{"compound": "amorphous InGaZnO₄", "system": "O atom (bonded to 2 In and 2 Zn; 2.68 Å from the defect) at an O vacancy holding one H (charge -1; as H on metal; the missing O was bonded to 2 In, 1 Ga and 1 Zn; nearest metals In at 1.6 Å, In at 2.0 Å, Zn at 2.2 Å, Ga at 3.3 Å and Ga at 3.4 Å)", "method": "r2SCAN meta-GGA", "remark": "not checked against measurements; a learned potential made the glass; metals trap two of the electrons, and in HSE06 such forms are almost never as stable as charge +1; without the cell's charged background, about 0.2 eV higher per unit of positive charge; with the core hole its sign may differ", "O 1s BE shift (initial state only) vs. mean O BE of the defect-free film [eV]": -0.22, "change in the atom's initial-state O 1s binding energy on introducing the defect [eV]": 0.03}